Calculated properties

crystal	functional	remark	result	expt.
corundum-type Al2O3(11−20)/Ni(111) interface	r2SCAN+rVV10	this method failed a lab check: a work of adhesion's change between two substrates	interfacial work of separation 1.53 J/m^2; adhesion work (no more than twice the surface energy of the metal) 1.53 J/m^2; Young contact angle θY 112 °	Ni on Al2O3: work of adhesion = 0.435 J/m² (polycrystal, sintered at 1000 C in H2)
hexagonal GaN(0001)A/cubic CeO2(111) junction	r2SCAN+rVV10	-	interfacial work of separation 1.86 J/m^2; closest atomic contact across the interface 1.88 Å; dipole-induced potential shift at the interface 0.82 eV	-
cubic ScPdSb(110)/rhombohedral CdCN2(01-12) junction	r2SCAN+rVV10	-	interfacial work of separation 1.24 J/m^2; closest atomic contact across the interface 2.12 Å; dipole-induced potential shift at the interface 0.34 eV	-
P-421m BaS3(101) on Fm-3m Cs2TeBr6(111)	r2SCAN+rVV10	-	interfacial work of separation 0.28 J/m^2; closest atomic contact across the interface 3.39 Å; dipole-induced potential shift at the interface 0.42 eV	-
hexagonal Ti5Si3(10-10)/orthorhombic MgTi2O5(001) junction	r2SCAN+rVV10	this method failed a lab check: work of separation	interfacial work of separation 2.83 J/m^2	-
rhombohedral La2GeI2(0001)/tetragonal Sr2ZnN2(001) junction	r2SCAN+rVV10	-	interfacial work of separation 0.51 J/m^2; closest atomic contact across the interface 3.47 Å; dipole-induced potential shift at the interface 2.70 eV	-
tetragonal NbTe4(111)/cubic YIr2(111) junction	r2SCAN+rVV10	-	interfacial work of separation 2.46 J/m^2; closest atomic contact across the interface 2.52 Å; contact potential 0.58 eV	-
I4/mcm Ta2Ni(101) on P-3m1 Mg3Nb6O11(10-10)	r2SCAN+rVV10	this method failed a lab check: work of separation	interfacial work of separation 3.19 J/m^2	-